Computed values

Formula; Space group; System; Method; Remark; Result
HfNb2IrO8; Cmmm; (100) surface, 10.2 Å film; HSEsol; -; density of states within about 0.2 eV of the Fermi level 0.307 states/eV per atom
LaRhSi; P2_13, no. 198; (001) slab, 9.5 Å thick layer; PBEsol; -; density of states within about 0.2 eV of the Fermi level 0.756 states/eV per atom
Ru2IrO6; -; (0001) thin film, ~8 Å slab cut parallel to the {111} planes of the cubic parent structure; rVV10; -; density of states within about 0.2 eV of the Fermi level 0.371 states/eV per atom
Hf2Ti4In3; C2/m, no. 12; (100) slab, 6.9 Å thick layer; r²SCAN; -; density of states within about 0.2 eV of the Fermi level 1.028 states/eV per atom
TaAu5; C2/m, no. 12; (110) slab, 11.1 Å thick layer; r²SCAN; -; density of states within about 0.2 eV of the Fermi level 0.449 states/eV per atom
Pt2Cu5Ge; Pbam, no. 55; (100) slab, 5.2 Å thick layer; HSEsol; doubtful; density of states within about 0.2 eV of the Fermi level 0.268 states/eV per atom
Pd2NiSn4; R-3m, no. 166; (10-11) slab, 3.6 Å thick layer; PBEsol; doubtful; density of states within about 0.2 eV of the Fermi level 0.651 states/eV per atom
ZrIrCoZn; F-43m, no. 216; -; PBEsol; -; "density of states within about 0.2 eV of the Fermi level 0.313 states/eV per atom; mean Fermi velocity 3.409 10⁵ m/s; shear modulus (Hill average) 67.07 GPa; Young's modulus (Hill average) 180.9 GPa; elastic constant C11 252.5 GPa; elastic constant C12 173.2 GPa"
Fe3Co4Ge2; P-3m1; (0001) surface, 22.1 Å film; PBEsol; -; "density of states within about 0.2 eV of the Fermi level 0.559 states/eV per atom; spin polarisation near the Fermi level -30.75 %; largest spin moment on one atom 2.954 μB"
AuAg4Sn; -; (010) film, about 9 Å thick (on the ordered crystal's own axes), with Ga for the outermost Sn; PBEsol; doubtful; density of states within about 0.2 eV of the Fermi level 0.407 states/eV per atom
Ru4AuAl5; P4/mmm, no. 123; (110) slab, 4.3 Å thick layer; PBEsol; -; density of states within about 0.2 eV of the Fermi level 1.242 states/eV per atom
TiVGe; P4/nmm, no. 129; (100) slab, 10.6 Å thick layer; r²SCAN; -; density of states within about 0.2 eV of the Fermi level 0.841 states/eV per atom
SrRhGa; P4/nmm, no. 129; (101) slab, 7.5 Å thick layer; LDA; -; density of states within about 0.2 eV of the Fermi level 0.742 states/eV per atom
iridium; R-3m, no. 166; (10-11) slab, 11.7 Å thick layer; r²SCAN; -; density of states within about 0.2 eV of the Fermi level 1.205 states/eV per atom
TaWSi4; P4/mmm; (110) surface, 6.8 Å film; LDA; -; density of states within about 0.2 eV of the Fermi level 0.685 states/eV per atom
LaZn3Si; I4mm; (100) surface, 4.2 Å film; PBEsol; -; density of states within about 0.2 eV of the Fermi level 0.690 states/eV per atom
Ag3SiTe4; I-42m, no. 121; (100) slab, 9.2 Å thick layer; PBEsol; doubtful; density of states within about 0.2 eV of the Fermi level 0.249 states/eV per atom
FeCo3Pd2; P3m1; (11-20) surface, 3.9 Å film; HSE06; -; "density of states within about 0.2 eV of the Fermi level 0.212 states/eV per atom; largest spin moment on one atom 3.391 μB"
MnNi2Zn; Fm-3m, no. 225; (110) slab, 6.0 Å thick layer; HISS; -; "density of states within about 0.2 eV of the Fermi level 0.259 states/eV per atom; largest spin moment on one atom 4.319 μB"
Zr6InC; R-3; (11-20) surface, 12.8 Å film; MGGAC; -; density of states within about 0.2 eV of the Fermi level 0.925 states/eV per atom
La2PdAl6; P-3m1, no. 164; (10-10) slab, 5.2 Å thick layer; r²SCAN+SOC; doubtful; density of states within about 0.2 eV of the Fermi level 0.512 states/eV per atom
HfNbPd; -; (100) film, about 8 Å thick (on the ordered crystal's own axes), with Ni for the outermost Pd; r²SCAN; -; density of states within about 0.2 eV of the Fermi level 0.942 states/eV per atom
Hf4CN; I41md; (110) surface, 8.0 Å film; HSE06; -; density of states within about 0.2 eV of the Fermi level 0.462 states/eV per atom
EuRhSi3; I4mm, no. 107; (100) slab, 4.2 Å thick layer; PBEsol; -; "density of states within about 0.2 eV of the Fermi level 1.198 states/eV per atom; spin polarisation near the Fermi level 64.91 %; largest spin moment on one atom 6.718 μB"